First-principles data

PBEsol on HSE06 geometries run on monoclinic ZrO2 (P21/c), La on Zr's site, charge +1, spin 1, about C1 symmetry, nucleus: Zr with 7 O at 2.03 to 2.33 Å, 3.96 Å from the atom with the most spin (remark: a lower, rearranged state exists) finished: quadrupolar coupling constant of ⁹¹Zr = 24.6 MHz, N↑ − N↓ in the atom's Voronoi cell = 0.007 electrons
PBEsol on HSE06 geometries run on HfZrO4 (HZO) (Pc), F atom occupying an O lattice site, polar orthorhombic phase, Hf and Zr in alternate (001) planes, charge 0, spin 1/2, on the O site with 1 Hf and 2 Zr at a mean 2.11 Å, about C1 symmetry, nucleus: Zr with 7 O at 2.07 to 2.22 Å, 3.33 Å from the atom with the most spin (remark: not checked against measurements) finished: quadrupolar coupling constant of ⁹¹Zr = 15.5 MHz